Compound  Symmetry  System  Functional  Average volume per atom [Å3/atom]
rhombohedral Li8VO6  R-3  +1.5% biaxial strain in the (0001) plane  GGA-PBEsol  8.2